First-principles data

Compound; Symmetry; Case; Method; Remark; Result; observed
F8 Sb2 Zn1; C2/m; -; rev-vdW-DF2; -; "mass density 4.73 g/cm³; formation energy ΔE_cp relative to the most competing phases 19 meV per atom"; -
Al2 Mg3 Ni3; R-3m; -; DFT-r2SCAN; -; "mass density 4.30 g/cm³; formation energy ΔE_cp relative to the most competing phases 111 meV per atom; atomization energy per atom 3.58 eV/atom; Fermi-level density of states 0.57 per eV per atom"; -
Pt1 Sn1 Tb1; P-62m; -; DFT-PBEsol; 4f levels left out; calculated energy band gap 0.00 eV; -
As1 Be1 I1 Zn1; Pna2_1; -; r²SCAN+rVV10; -; ΔE_f -0.33 eV/atom; -
Cu15 Nb4 S20 Ta1(01-15) surface; R3m; -; DFT-r2SCAN; -; surface energy per unit area 0.52 J m⁻²; -
silicon nitride; P2/m; -; DFT-r2SCAN; -; "G 95 GPa; elastic modulus 241 GPa"; Si3N4 (phase not stated): shear modulus 123 GPa, Young's modulus 300 GPa (ceramic, hot pressed)
As2 Br9 Rb3; P-3m1; point defect Se_Br; the study of a defect (r²SCAN+rVV10, against HSE06's band edges, with one trapped carrier's self-interaction removed); -; "ΔH_f of the defect at E_F = E_VBM + E_g/2 in its most favorable growth limit 0.52 eV; photon energy at the acceptor emission maximum 0.63 eV; classical capture barrier 0.12 eV"; -
Zr4Fe3RuGe4; P-42m; (103) surface; DFT-r2SCAN; -; surface energy per unit area 1.99 J m⁻²; -
indium phosphide; P4_2/mnm; -; r²SCAN+rVV10; -; "mass density 4.51 g/cm³; formation energy ΔE_cp relative to the most competing phases 79 meV per atom; atomization energy per atom 3.37 eV/atom"; InP (F-43m): density 4.79 g/cm³ (300 K), cohesive energy 630 kJ/mol, or 3.26 eV per atom (heats of formation)
N3 Nb2; P-4m2; -; DFT-PBEsol; -; atomic volume 10.1 Å³/atom; -
Ag1 Cl2 Na1; R-3m; -; DFT-r2SCAN; -; total magnetic moment per atom 0.00 μB per atom; -
SrNbO3; Cmcm; -; DFT-r2SCAN; -; "G 87 GPa; elastic modulus 224 GPa"; -
Gd3HfO5N; Cmc21; -; DFT-r2SCAN; -; "maximum local magnetic moment 6.86 μ_B; saturation magnetisation μ_0M_s 0.00 T; magnetic energy difference ΔE = E_other − E_FM (lowest-energy other order) -4 meV per magnetic atom"; -
Cs1 K1 O3 Sn2(0001) surface; R-3m; -; DFT-r2SCAN; -; ionization potential 2.72 eV; -
FeSi-type RhSn(110) surface; -; -; DFT-r2SCAN; -; WF 4.64 eV; -
Be1 F4 Hg1; I4_1/a; -; DFT-HSE06; -; "calculated E_g^dir 5.06 eV; calculated energy gap including spin-orbit interaction 4.63 eV"; -
CrVO4-type InPO4; Cmcm; -; r²SCAN+rVV10; -; ΔE_f -2.30 eV/atom; -
Ga5 Sn4 Ti15; I4/mcm; point defect N_i; DFT-r2SCAN; -; "binding energy for single-N insertion 2.03 eV; effective volume of one added nitrogen atom 8.6 Å³; change in total magnetization of the cell upon insertion of one N atom 4.19 μ_B"; -
B4 Co1 Ga3 O12; P-1; -; DFT-r2SCAN; -; "mass density 4.98 g/cm³; formation energy ΔE_cp relative to the most competing phases 18 meV per atom; atomization energy per atom 5.83 eV/atom"; -
N8 Sc3 Zr5; R-3m; -; DFT-r2SCAN; -; "G 174 GPa; elastic modulus 421 GPa"; -
Ag1 Al1 Te4 Zn2(001) surface; I-42m; -; DFT-r2SCAN; -; surface energy per unit area 0.36 J m⁻²; -
Bi12 Ca16 Nb1 S20 Sc15; R3m; -; DFT-HSE06; -; calculated energy band gap 0.00 eV; -
bismuth sodium titanate; Pmc2_1; -; DFT-r2SCAN; -; total magnetic moment per atom 0.00 μB per atom; -
SrAl2Te4; I422; -; derived from a search for surface states (r²SCAN+rVV10); -; surface-to-bulk band gap ratio (semilocal DFT) 100 %; -